| formula | symmetry | system | method | remark | result |
|---|---|---|---|---|---|
| gas-phase reaction P(iBu)Cl2 → PCl2 + iBu | - | - | PBE0-D3(BJ) | - | R(P-C_LG) in the reactant, LG = leaving group 1.837 Å; Σ(Wiberg-Mayer bond orders) to the leaving ligand 0.96; relaxed force constant (1/compliance constant) of the scissile bond 270 N/m; net Bader charge on the leaving group in the reactant -0.40 e; electronic dissociation energy to unrelaxed fragments 323 kJ mol⁻¹ |
| gaseous Sc(SH)2 | - | name: bis(sulfanyl)scandium | B2GP-PLYP-D3(BJ)//ωB97X-D3(BJ) | not checked against measurements | first vertical ionization energy 7.08 eV; IP_ad 6.67 eV; VEA 1.38 eV; adiabatic EA 1.47 eV; vertical detachment energy (VDE) of the anion 1.49 eV |
| diamond cubic Si | Fd-3m | Te on Si's site, charge +2 | r2SCAN | - | Te off-site displacement Δr 0.01 Å |
| titanium aluminide (TiAl) | P4/mmm | unsupported (110) film with a thickness of 0.7 nm, made, indices of the four-atom cell, 5 atomic layers, both faces Al-terminated | PBEsol on rescaled r2SCAN geometries | functionals differ widely on its moments | highest atom-resolved magnetic moment 0.00 Bohr magnetons |
| InGaZnO4 (amorphous) | - | O atom (neighbours Zn at 1.98 Å (which has 4 O), In at 2.19 Å (6 O), In at 2.23 Å (5 O), In at 2.24 Å (6 O); 2.63 Å from the defect) at an O vacancy holding one H (charge +1; as H on metal; the missing O was bonded to 2 In and 2 Zn; nearest metals Zn at 1.9 Å, In at 2.0 Å, In at 2.4 Å, Zn at 2.5 Å and Zn at 3.8 Å) | HSE06 on r2SCAN geometries | such values missed their lab check; a learned potential made the glass | NQCC C_Q for ¹⁷O -1.65 MHz; asymmetry parameter η of the electric field gradient tensor 0.71 |
| zinc blende SiGe | - | Ru substitutional on Si (Ru_Si), an ordered alloy, in its lowest form at each charge | r2SCAN | the same atoms are lower as another defect; one charge would lose its carrier to a band; not checked against measurements | (−/0) CTL above the VBM 0.92 eV; dε(0/-1)/dP, referenced to the VBM 4 meV/GPa; rate of change with pressure of EC − ET for the (0/-1) level -21 meV/GPa |
| CH3CCH on the Sc/Si-terminated ScSi(010) surface (c < a < b setting) | - | - | optB88-vdW//rev-vdW-DF2 | the same calculation in rev-vdW-DF2 missed its lab check | ΔE_ads (negative for stable adsorption) -1.80 eV; E_f (vs. CH4(g), H2(g)) 2.97 eV |
| hcp-Ru STGB (11-24)[1-100] with Al solute | - | substituting on the most compressed Ru site, one solute atom per 0.65 nm² | r2SCAN | this method missed its lab check | E_seg relative to a substitutional site in bulk Ru (negative if bound) -0.18 eV |
| the reaction C2H6* → C2H5* + H* on Si-terminated C54-TiSi2(111) | - | - | harmonic transition-state theory on rev-vdW-DF2 | this method missed its lab check on barriers | log10 of the rate constant of the forward reaction in s⁻¹ at 200 °C -2.4; log10 of the rate constant of the forward reaction in s⁻¹ at 300 °C -0.1; log10 of the rate constant of the forward reaction in s⁻¹ at 400 °C 1.5; log10 of the site-normalized backward rate constant in s⁻¹ at unit coverages, 300 °C 2.1; log₁₀ of the surface reaction probability per collision from the gas phase at 300 °C -12.3 |
| TiN(100) (clean surface) | - | reaction [C4H10O3P]* + Mo(cht)(CO)3 → [C4H10O3P]Mo(cht)(CO)2* + CO (Mo(cht)(CO)3 = tricarbonyl(cycloheptatriene)molybdenum) at a full inhibitor layer of butylphosphonic acid (bound by BuPO3H2 → PC4H10O3* + ½ H2; 5.6 per nm²), less one molecule per cell,, 1.78 nm² cell | r2SCAN+rVV10 | not checked against measurements; a spectator ligand has slipped on or left its metal | ΔE, separated reactants → adsorbed products 2.54 eV; net reaction energy with reactants and products at infinite separation 2.58 eV |
| HCN on the hydroxylated (0001) face of alpha-phase Al2O3 bearing 15.3 bridging OH nm⁻² | - | coverage 0.73 per nm², intact | r2SCAN+rVV10 | - | total Bader charge summed over the adsorbate atoms, net of nuclear charge -0.04 e; vacuum-level change caused by the adsorbate 0.78 eV |
| α-cristobalite SiO2(101) surface with 4.9 single silanol groups per nm² | - | ordered monolayer of the silanetriol C7H10O3Si (O-H* + R-Si(OH)3 → O-Si(OH)2R* + H2O, R = benzyl), 2.45 molecules per nm², 1 per cell | BEEF-vdW on rev-vdW-DF2 geometries | this kind of calculation missed its lab check; such changes were mostly too negative; the silanes aren't cross-linked | work function shift ΔΦ on coating (vacuum-level step, excluding band bending) -1.13 eV |